Simulation summary

Calculations on one adsorbed Ga atom on the bare (110) surface of RuAl with rev-vdW-DF2 yield a d_min(adatom–Ru) at the saddle point of the lowest-energy hopping path of 2.36 Å, a height above the topmost atom of the clean surface at the saddle point of the lowest-barrier hop of 2.36 Å, a Bader charge at the saddle point of the lowest-barrier hop of 0.33 e and a magnitude of the adatom's Hirshfeld magnetic moment (spin only) at the easiest hop's transition state of 0.00 Bohr magnetons. Calculations on a single Ta adatom on Ru(0001) under 3% of biaxial tension with r2SCAN+rVV10 yield a d_min(adatom–Ru) at the saddle point of the lowest-energy hopping path of 2.31 Å, a height above the topmost atom of the clean surface at the saddle point of the lowest-barrier hop of 1.68 Å, a Bader charge at the saddle point of the lowest-barrier hop of 0.84 e and a magnitude of the adatom's Hirshfeld magnetic moment (spin only) at the easiest hop's transition state of 0.00 Bohr magnetons.